Simulation summary

crystal, space group, system, method, remark, result
Rb2ScNpS4, P2/m, -, r²SCAN+rVV10, -, energy above hull 21 meV/atom; cohesive energy 4.84 eV/atom; density 4.59 g/cm³
Sm3ONSe2, C2/m, -, r2SCAN, -, energy above hull 2 meV/atom
GdCl3, Cmcm, -, r²SCAN+SOC, -, magnetic anisotropy constant 0.31 MJ/m³; magnetic anisotropy energy 0.19 meV per magnetic atom
Mn2Fe2NiIrAl2, P-4m2, -, r²SCAN+SOC, -, "orbital moments (spins along b, Mn) 0.028 μB; orbital moments (spins along a, Mn) 0.030 μB; orbital moments (spins along a, Ir) -0.009 μB"
Y3AuIn3, C2/m, -, r2SCAN, -, field gradient Vzz (Au) 15.5 ×10²¹ V/m²; field gradient's asymmetry (Au) 0.35; quadrupole coupling size (Au) 205 MHz; highest NQR line (Au) 104 MHz
La5Au, Cm, 197Au nuclear gamma resonance (NGR) spectrum, r2SCAN, -, quadrupole splitting (Au) 1.74 mm/s; field gradient Vzz (Au) 15.0 ×10²¹ V/m²; field gradient's asymmetry (Au) 0.79
Hf3TiO8, I-42m, "N on O's site, site 8i at 0.22 0.22 0.41, in the growth that favours it most", r²SCAN with HSE06 band edges, further charges may be stable, formation energy with Fermi level in mid gap 1.96 eV
TaN on AlGaN2(000-1), -, -, r2SCAN, -, interface energy -0.58 J/m²
BaAuSb, P-6m2, -, r²SCAN+rVV10, -, quadrupole coupling size (Au) 590 MHz; highest NQR line (Au) 295 MHz
Y4AuGaO, Cmcm, -, r2SCAN, -, field gradient Vzz (Au) 51.7 ×10²¹ V/m²; field gradient's asymmetry (Au) 0.04; quadrupole coupling size (Au) 684 MHz; highest NQR line (Au) 342 MHz
Sr2AuZn7, P-4m2, -, r2SCAN, -, quadrupole coupling size (Au) 143 MHz; highest NQR line (Au) 71.3 MHz
La2MgMnO6, R-3, at 300 K, r²SCAN+U, -, lattice thermal conductivity 2.8 W/(m K); isotopically pure lattice thermal conductivity 2.8 W/(m K); lattice thermal conductivity in 100 nm grains 2.5 W/(m K); lattice thermal diffusivity 1.0 mm²/s; isochoric heat capacity 2.77 MJ/(m³ K); heat capacity weighted anharmonic linewidth percent of frequency 2.9
Pt3AuZn6, P2_1/m, 197Au nuclear gamma resonance (NGR) spectrum, r2SCAN, -, quadrupole splitting (Au) -1.05 mm/s; field gradient Vzz (Au) -9.86 ×10²¹ V/m²; field gradient's asymmetry (Au) 0.07
Sr4Zr3TiO12, P-1, "Nb(Zr), site 1e at 0.5 0.5 0, in the growth that favours it most", r²SCAN with HSE06 band edges, further charges may be stable, formation energy with Fermi level in mid gap -1.66 eV
CaVOS2, C2/m, -, r2SCAN, -, states at Fermi level 0.13 per eV per atom; unenhanced Sommerfeld coefficient 1.55 mJ/(mol K²)
Er/ZnO(10-10) Schottky contact, -, -, r²SCAN with HSE06 band edges, this method failed its lab check; 4f levels left out, electron barrier 0.19 eV